Simulation summary

| compound | symmetry | functional | result | observed |
|---|---|---|---|---|
| ordered In0.6Al0.4As0.4Sb0.6 | Imm2 | r²SCAN | cell parameter a 4.388 angstrom; cell parameter along the b axis 4.406 angstrom; cell length c 31.10 angstrom; density 5.046 g/cc; mean nearest-neighbour distance 2.655 angstrom | - |
| A15 IrMo3 | - | r²SCAN | cell parameter a 4.967 angstrom; density 13.01 g/cc; mean nearest-neighbour distance 2.557 angstrom; d_min(Ir–first shell) 2.776 angstrom; maximum first-shell bond length around iridium 2.776 angstrom | a = 4.968 Å (A15) |